Calculated properties

HfSi3C4 (space group P-4m2) by PET-MAD-S 1.6 (machine-learned potential) (remark: doubtful: the cell is unstable against strain in DFT) → G_Hill 80.08 GPa, E_Hill 211.1 GPa, C11 421.8 GPa, C12 33.68 GPa, C13 128.5 GPa, C33 318.0 GPa